* Y5PdAl4 [P4/mmm], (110) facet, thickness t = 7.5 Å: r2SCAN mean density of states in a window of roughly ±0.2 eV centred on E_F 0.974 states/eV per atom
* La4HfAs5 [I4], (100) facet, thickness t = 4.7 Å: HISS (remark: doubtful: it includes the strain energy of another functional's geometry) γ_surf 1.1 J/m^2